Calculations on hexagonal PrH3O3 with PBE yield a largest spin moment on one atom of 1.890 μB.

Calculations on TiKH3 (Pm-3m) (in the KVH3 lattice) with LDA (VWN) yield a largest spin moment on one atom of 1.231 μB.

Calculations on NiBrI (R3m) with LDA yield a largest spin moment on one atom of 1.186 μB.

Calculations on V5LaSr4O15 (C2/m) with PBE+U yield a largest spin moment on one atom of 1.400 μB.

With PBEsol, we obtain for Cu6FeGeS8 (F-43m) (at 5 GPa) (remark: doubtful) a largest spin moment on one atom of 2.232 μB.

Calculations on Mn8LiO13 (R-3) with r2SCAN yield a largest spin moment on one atom of 3.870 μB.

With r2SCAN, we obtain for Cu5FeO4 (Aea2) a largest spin moment on one atom of 3.880 μB.

In the lab, Co3O4 (Fd-3m) shows an ordered moment of 3.26 μB (spinel, for Co, 4.2 K, Co2+ on tetrahedral A sites). Calculations on cubic Co3O4 with vdW-DF-cx (remark: not the ground state) yield a largest spin moment on one atom of 2.316 μB.